First-principles data

Task: estimate the r²SCAN+rVV10 result for La<sub>5</sub>Si<sub>2</sub>As<sub>2</sub> (Cmce).
Answer: cell volume per atom 27.7 A^3/atom

Task: estimate the r²SCAN+U+rVV10 result for Rb3TlMn2Br8 (P-3m1).
Answer: cell volume per atom 37.9 A^3/atom

Q: What does r²SCAN+U give for MnCr2SnO6 (R3)?
A: The cell volume per atom is 10.7 A^3/atom.

Task: estimate the r2SCAN meta-GGA result for MgHfIr<sub>2</sub> (P4/mmm).
Answer: cell volume per atom 16.1 A^3/atom

Task: estimate the r²SCAN+rVV10 result for C<sub>24</sub>H<sub>34</sub>N<sub>2</sub>O<sub>2</sub>Si<sub>2</sub> (P-1).
Answer: cell volume per atom 8.9 A^3/atom

Q: What does r2SCAN meta-GGA give for Cu<sub>4</sub>SBr<sub>3</sub> (Pmn2<sub>1</sub>)?
A: The cell volume per atom is 21.4 A^3/atom.

Q: What does r2SCAN meta-GGA give for NiCu (R-3m)?
A: The cell volume per atom is 10.9 A^3/atom.

Q: What does r²SCAN+rVV10 give for TlSbH<sub>2</sub>Cl<sub>8</sub> (P-1)?
A: The cell volume per atom is 26.2 A^3/atom.